{"formula": "OsTlOCl4", "case": "phosphorus substituting for oxygen (P_O) in a sheet, 1-in-4 replacement", "xc": "HSE12s+SOC", "density of electronic states g(E) within roughly 0.4 eV on either side of the Fermi level [states/eV per atom]": 0.236}
{"formula": "hexagonal Mg3Zr4", "sg": "P63/m", "case": "aluminum substituting for magnesium (Al_Mg), 1-in-12 replacement", "xc": "DFT (r2SCAN)", "density of electronic states g(E) within roughly 0.4 eV on either side of the Fermi level [states/eV per atom]": 0.773}
{"formula": "tetragonal Ti2WMn3", "sg": "P4/mmm", "case": "neutral tungsten antisite on the manganese site (W_Mn) (8-fold site), 24 atoms/cell", "xc": "DFT (r2SCAN)", "density of electronic states g(E) within roughly 0.4 eV on either side of the Fermi level [states/eV per atom]": 0.550, "spin polarization near E_F [%]": -33.02, "net magnetic moment of the simulation cell (spin only) [μ_B]": 3.632, "largest single-site spin moment (m_max) [μ_B]": 2.041}
{"formula": "LaY14Zr", "sg": "P4/mmm", "case": "neutral Y vacancy (site 2 of 5), 32-atom cell", "xc": "DFT-PBEsol", "density of electronic states g(E) within roughly 0.4 eV on either side of the Fermi level [states/eV per atom]": 1.554}
{"formula": "rhombohedral V3Mo3Si2", "sg": "R32", "xc": "DFT (r2SCAN)", "density of electronic states g(E) within roughly 0.4 eV on either side of the Fermi level [states/eV per atom]": 0.461}
{"formula": "hexagonal HfNb6AlC4", "sg": "P-6m2", "xc": "hybrid DFT (HSE06)", "density of electronic states g(E) within roughly 0.4 eV on either side of the Fermi level [states/eV per atom]": 0.347}
{"formula": "tetragonal ordered Zr0.5Ti0.5N", "sg": "P4mm", "case": "neutral nitrogen vacancy (V_N) (site 4 of 6), 48 atoms/cell", "xc": "HISS", "density of electronic states g(E) within roughly 0.4 eV on either side of the Fermi level [states/eV per atom]": 0.331}
{"formula": "trigonal Ca2Pd", "sg": "P31m", "case": "zinc substituting for palladium (Zn_Pd) (site 2 of 2), 1-in-9 replacement", "xc": "DFT-PBEsol", "density of electronic states g(E) within roughly 0.4 eV on either side of the Fermi level [states/eV per atom]": 0.522}
{"formula": "tetragonal PdAsO4", "sg": "I41md", "xc": "hybrid DFT (HSE06)", "density of electronic states g(E) within roughly 0.4 eV on either side of the Fermi level [states/eV per atom]": 0.270}
{"formula": "monoclinic Sc3As2S", "sg": "C2/m", "xc": "r²SCAN+SOC", "density of electronic states g(E) within roughly 0.4 eV on either side of the Fermi level [states/eV per atom]": 0.317}
{"formula": "orthorhombic La2NiSb", "sg": "Pnma", "xc": "r²SCAN+rVV10", "density of electronic states g(E) within roughly 0.4 eV on either side of the Fermi level [states/eV per atom]": 0.732}
{"formula": "tetragonal SrRh2Sn2", "sg": "P4/nmm", "case": "neutral rhodium antisite on the tin site (Rh_Sn) (4-fold site), 30 atoms/cell", "xc": "r²SCAN+D3(BJ)", "density of electronic states g(E) within roughly 0.4 eV on either side of the Fermi level [states/eV per atom]": 0.548}